At the r²SCAN+rVV10 level, polar orthorhombic (Pca21) ZrO2 with Ca on 6.25% of the cation sites and compensating vacancies on 3.12% of the O sites ((001) film at +2% biaxial strain, one quasi-random Zr30Ca2O62 cell, uniform polarization reversal through the tetragonal structure) (remark: not checked against measurements; the polar phase is strongly distorted; the tetragonal structure is distorted; the reversed state isn't stable) shows a barrier toward the tetragonal phase of 8.2 meV per formula unit.